Task: estimate the r²SCAN result for SrLaAl3O7 (Cmm2) (at 600 K).
Answer: lattice thermal conductivity along the a axis within a single 100 nm grain 1.9 W/m·K, lattice thermal conductivity along the b axis within a single 100 nm grain 2.0 W/m·K and c-axis lattice thermal conductivity of a single 100 nm grain 1.4 W/m·K